Computed values

monoclinic Se<sub>4</sub>TaZr (P2/m) | r2SCAN+rVV10 | electric field gradient (EFG) V<sub>zz</sub> at zirconium nuclei: -4.51 ×10²¹ V/m² | EFG asymmetry (Zr): 0.32 | Zr quadrupolar coupling constant C<sub>Q</sub> (absolute value): 19.2 MHz | highest-frequency Zr NQR line: 5.64 MHz | electric field gradient (EFG) V<sub>zz</sub> at tantalum nuclei: -14.6 ×10²¹ V/m² | EFG asymmetry (Ta): 0.35
tetragonal Al<sub>3</sub>PdRh<sub>2</sub> (P4/mmm) | DFT (r2SCAN) | electric field gradient (EFG) V<sub>zz</sub> at rhodium nuclei: 2.31 ×10²¹ V/m² | EFG asymmetry (Rh): 0.00 | electric field gradient (EFG) V<sub>zz</sub> at palladium nuclei: 0.90 ×10²¹ V/m² | EFG asymmetry (Pd): 0.00 | Pd quadrupolar coupling constant C<sub>Q</sub> (absolute value): 14.4 MHz | highest-frequency Pd NQR line: 4.32 MHz